We ran rev-vdW-DF2 on CF4* on Ir(111) and found that its max. F-C bond length (adsorbate) is 1.34 Å.